Simulation summary

With r2SCAN meta-GGA, we obtain for CrB-type VB (space group Cmcm) a calculated density of 5.72 g cm⁻³, an energy above the lowest-energy combination of other phases of -56 meV atom⁻¹, a cohesive energy per atom of 6.35 eV/atom and a N(EF) of 0.28 per eV per atom. Experimentally, it has a density of 5.44 g/cm³ (CrB type, pycnometry).

With r2SCAN meta-GGA, we obtain for Rh2CaSi2 (space group I4/mmm) a bulk elastic modulus of 131 GPa.